crystal  space group  case  theory  remark  result
Ge(100)-(2×1):H with one H per dimer atom  -  etch step (*Ge)2(*GeH)Ge• + PF5(g) → (*Ge)2(*GeH)GeF + PF4(g) (the dangling bond taking F from PF5), 1.28 nm² cell  HSE06-D3(BJ)//r²SCAN+rVV10  a state is metallic, and so sensitive to the k-mesh; its electronic state is in doubt; its k-points omit Γ, so the gap may be too wide; other bonds change too  calculated gap of the thin slab with its surface states (at the transition state) 0.00 eV
added fluorine atom in amorphous W64B20N16  -  mean over cells, without zero-point energy  RPBE on rescaled r²SCAN geometries  not checked against measurements; a site's energy may be too low, if the glass itself settled; a most stable site has a host atom moved to another place, and a lower one may have been missed; one hop may have a higher saddle; a cell of the glass isn't fully settled; the settled glass's own saddles weren't calculated, which makes the barrier unsure; an unconverged hop may be higher; leaves out a cell with no converged saddle; for H in metallic glasses such barriers are mostly above the measured ones; a learned potential made the glass  activation energy of diffusion 3.20 eV
hexagonal GaN  -  scandium-vacancy pair (ScGa–VGa), charge -2, spin 1/2, about C1 symmetry, nucleus: Sc with 4 N at 1.94 to 2.17 Å, part of the defect, 4.59 Å from the atom with the most spin  DD-PBE0 on HSE06 geometries  transition-metal guests' couplings missed their lab check  isotropic ⁴⁵Sc hyperfine coupling a -0.37 MHz; axial ⁴⁵Sc hyperfine coupling b (A∥ = a + 2b) -0.32 MHz
amorphous Ga-Zn oxide (Ga:Zn = 1:5)  -  O atom (bonded to 4 Zn; 2.51 Å from the defect) at an O vacancy with one H 2.8 Å away (charge -1; as H on metal; the missing O was bonded to 1 Ga and 2 Zn; the metals nearest to the vacant site are Zn at 1.5 Å, Ga at 1.6 Å, Zn at 1.9 Å, Zn at 3.2 Å and Zn at 3.5 Å)  LAK on r²SCAN geometries  such values missed their lab check; a learned potential made the glass; metals trap two of the electrons, and in HSE06 such forms are almost never as stable as charge +1  quadrupole coupling C_Q of ¹⁷O 3.88 MHz
FE Hf0.5Zr0.5O2(111) (Pca2_1) between (111)-oriented iridium plates with no voltage across them  -  6 cation planes thick, ordered alloy, fcc Ir strained to fit the film, abrupt single-domain model, polarization counted from cubic fluorite, with 1/2 O added and 1/2 H added for each outermost cation at its top interface, polarized away from the top interface  PBEsol with a finer k-mesh on r²SCAN+rVV10 geometries  the same calculation in HSE06 missed its lab check  electron barrier (interface that the polarization points away from) 2.24 eV; electron barrier (interface that the polarization points toward) 2.02 eV; hole barrier (interface that the polarization points away from) 1.78 eV; hole barrier (interface that the polarization points toward) 2.00 eV
Si(100)-(2×1):H with one H per dimer atom  -  etch step (*Si)2(*SiH)CF + HF(g) → (*Si)2CHF + *SiHF (HF breaking the C-Si dimer bond; C in place of the reacting Si atom), 1.18 nm² cell  HSE06-D3(BJ)//r²SCAN+rVV10 with a ωB97M-V cluster correction  r2SCAN+rVV10 missed its lab check on barriers  activation barrier (from the adsorbed state) 1.97 eV
CCCC(CF2)O on θ-CuAl2(101), Al/Cu termination  -  -  r²SCAN+rVV10//rev-vdW-DF2  the same calculation in rev-vdW-DF2 missed its lab check; the surface itself rearranges  formation energy (against CH4(g), H2O(g), HF(g) and H2(g)) 10.07 eV
β-Si3N4(0001) with 6.0 NH2 and 6.0 NH per nm²  -  etch step (*N)2(*NH)Si(OH) + H2O(g) + NH3(g) → (*N)2Si(OH)2···*NH2 + NH3(g) (H2O adding across the Si-N back bond (to *NH), with NH3 as the proton's relay), 1.50 nm² cell  RPBE//r²SCAN+rVV10  r2SCAN+rVV10 missed its lab check on barriers; a higher saddle may lie on the way; a lower path may exist; the saddle covers only a later part of the step  activation barrier (from the adsorbed state) 3.36 eV; transition-state energy (relative to the separated reactants) 2.99 eV
protolysis reaction MoF5(g) + (CH3)3CNH2(g) → Mo((CH3)3CNH)F4(g) + HF(g)  -  -  PBE0-D3(BJ)//ωB97X-D3(BJ)  the same calculation in ωB97M-V missed its lab check on activation energies  activation enthalpy at 298 K (from separated reactants, doublet path) -21.0 kJ/mol
gas-phase ligand exchange between Si(CH3)3(OCH3) and Al(CH3)3 to form Si(CH3)4 and Al(CH3O)(CH3)2  -  -  transition-state theory with Eckart tunneling on ωB97M-V//ωB97X-D3(BJ)  not checked against measurements  log10 of the reaction probability per collision (100 °C, high-pressure limit) -14.2; log10 of the reaction probability per collision (200 °C, high-pressure limit) -12.7; log10 of the reaction probability per collision (300 °C, high-pressure limit) -11.7; log10 of the reaction probability per collision (400 °C, high-pressure limit) -11.0
reaction Ru(chd)(CO)3* → Ru(CO)3* + chd* on Ru(10-15) precovered with 5.9 O per nm²  -  1.69 nm² cell, chd: 1,3-cyclohexadiene  rev-vdW-DF2  this method missed its lab check on clean surfaces' barriers; the barrier may be far too high, as the path may not begin at the reactant's lowest pose; the layer rearranges into a higher form than its reference, and a lower one may exist; the search may have missed a lower arrangement of the layer; the clean surface was searched harder than the layer; DFT didn't follow the whole path; it binds differently on the clean surface; the clean surface's value is doubtful  energy of the transition state less that on the clean surface, both relative to the gas 2.25 eV
amorphous HfO2 on amorphous In3GaZn2O8  -  added N atom (bonded to 1 H at 1.01 Å, 1 Ga at 1.87 Å, 1 Zn at 1.91 Å and 1 Hf at 2.17 Å; 0.6 Å into the amorphous In3GaZn2O8 from the interface) at N on O's site with added H (charge 0; 0.9 Å into the amorphous In3GaZn2O8 from the interface) in a stack  HSE06  one small model of the interface  intrinsic-atomic-orbital (IAO) charge of N (ground state) -1.11 e
α-cristobalite SiO2(101) surface with 4.9 single silanol groups/nm²  -  reaction O-H* + TiCp(NMe2)3 → O-Ti(C5H5)(NMe2)2* + HNMe2 (first ligand exchange), 1.63 nm² cell  r²SCAN+rVV10  -  change in the cell's outward dipole (after the step, with any gaseous product gone, from the surface before the step) 0.39 e Å
Al3Sc  Pm-3m  Sc vacancy at the antiphase boundary on (111), with a shift of 1/2[1-10], relative to its site in the bulk  r²SCAN (VASP)  not checked against measurements  site energy (1.2 Å from the fault's middle, beside 11 Al and 1 Sc) 0.003 eV; site energy (3.5 Å from the fault's middle, beside 12 Al) 0.047 eV; site energy (5.9 Å from the fault's middle, beside 12 Al) 0.094 eV; site energy (8.3 Å from the fault's middle, beside 12 Al) -0.016 eV
BAs (F-43m) with 6.25% of the B atoms replaced by C (2.3×10²¹ cm⁻³)  -  periodic array of neutral dopants, at the undoped r2SCAN lattice, no spin-orbit coupling  LAK on r²SCAN geometries  not checked against measurements; the band is ill-defined at some k-points; the Fermi level is uncertain  Fermi level above the conduction band edge 0.398 eV
single W adatom on the Cu(111) surface alloy with 25 at.% Bi in the outermost layer  -  -  RPBE  not checked against measurements; the adatom is metastable, as it's lower once it enters or rearranges the surface; functionals disagree on its spin; the added element's arrangement is assumed  hopping diffusion barrier in the easiest direction 0.665 eV
HfO2  Pca2_1, orthorhombic  silicon-zirconium pair (SiHf–ZrHf), charge -1, spin 1/2, about C1 symmetry, nucleus: O with 1 Si at 1.69 Å, 1 Hf at 2.08 Å and 1 Zr at 2.26 Å, 1.69 Å from the atom with the most spin  r²SCAN on HSE06 geometries  the electron may be partly the host's own; in a test radical the isotropic part was over 25% off the all-electron value  isotropic ¹⁷O hyperfine coupling a -35.3 MHz; axial ¹⁷O hyperfine coupling b (A∥ = a + 2b) -6.00 MHz
Ta(110) (clean surface)  -  ordered monolayer of the phosphonic acid C10H6F17O3P (R-PO(OH)2 → RPO3* + H2, R = 1H,1H,2H,2H-perfluorodecyl), 3.72 molecules per nm², 2 per cell  optB88-vdW on rev-vdW-DF2 geometries  this kind of calculation missed its lab check; such changes were mostly too negative; noisy by about 0.05 eV  change in work function on coating -0.94 eV
rhombohedral LaAlO3  R-3c  Si on Al's site next to a vacancy of O, charge +1  r²SCAN  -  Bader charge of O (mean over 2 atoms 3.3 Å from the defect's centre) -1.58 e; Bader charge of O (mean over 2 atoms 3.4 Å from the defect's centre) -1.58 e; Bader charge of La (one atom 3.9 Å from the defect's centre) 2.16 e; Bader charge of Al (one atom 4.7 Å from the defect's centre) 2.52 e
TiSi  Pnma, orthorhombic  scandium substitutional on silicon (ScSi), rich limits set by the pure elements or spontaneous vacancies, ignoring other compounds  RPBE on r²SCAN geometries  not checked against measurements  solution energy (Ti-rich, Sc from bulk Sc) 1.85 eV; solution energy (Si-rich, Sc from bulk Sc) 3.33 eV
h-BN  -  boron-silicon pair (BN–SiB), at the measured lattice, charge 0, spin 1/2, about Cs symmetry, nucleus: N with 2 B at 1.43 to 1.45 Å and 1 Si at 1.66 Å, 3.01 Å from the atom with the most spin, mean of 2 alike  PBEsol on HSE06 geometries  -  isotropic ¹⁴N hyperfine coupling a 0.02 MHz; axial ¹⁴N hyperfine coupling b (A∥ = a + 2b) 0.74 MHz; quadrupole coupling eQVzz/h of ¹⁴N -0.86 MHz; net spin on the atom (in its Voronoi cell) 0.011 electrons
amorphous In-Ga-Zn oxide (In:Ga:Zn = 1:1:4)  -  O atom (bonded to 1 In, 1 Ga and 1 Zn; 2.93 Å from the defect) at interstitial H (charge -1; as a hydroxyl; nearest metals Ga at 2.5 Å, Zn at 2.6 Å, Zn at 2.6 Å, Zn at 2.9 Å and Ga at 2.9 Å)  r²SCAN  such values missed their lab check; a learned potential made the glass; it may ionize in a larger cell; metals trap two of the electrons, and in HSE06 such forms are almost never as stable as charge +1  quadrupole coupling C_Q of ¹⁷O 5.41 MHz; field-gradient asymmetry η 0.35
Pd(111) (clean surface)  -  ordered monolayer of the thiol C10H5F17S (R-SH → RS* + ½ H2, R = 1H,1H,2H,2H-perfluorodecyl), 3.81 molecules per nm², 1 per cell  rev-vdW-DF2  this kind of calculation missed its lab check; r2SCAN+rVV10's magnetism here may be an artefact; such changes were mostly too negative  change in work function on coating 0.10 eV
a-InGaZnO4 (6.9 OH/nm²)  -  band of the Ga-O stretch of OH bonded to Ga (the higher in wavenumber of 2 such; one mode per cell) at the reacting site before the step O-ZrCl3* + H2O → O-ZrCl2(OH)* + HCl (earlier: ZrCl4 binds at O-H and loses Cl as HCl), 1.2 nm² cell  r²SCAN+rVV10  such values missed their lab check in r2SCAN+rVV10; one small patch, and a learned potential made the glass; other bonds also changed, which the equation doesn't show  harmonic wavenumber 675 cm-1; harmonic wavenumber with D in place of H 664 cm-1